Task: estimate the LAK on r2SCAN geometries result for an O atom (bonded to 3 Ga; 3.04 Å from the defect) at an O vacancy holding two H (charge 0; as two H on metals; the missing O was bonded to 3 Zn; nearest metals Zn at 1.6 Å, Zn at 2.1 Å, Zn at 2.3 Å, Zn at 3.1 Å and In at 3.7 Å) in amorphous InGaZnO₄ generated with a cooling rate of 270 K/ps (remark: such values missed their lab check; a learned potential made the glass).
Answer: ¹⁷O C_Q 4.99 MHz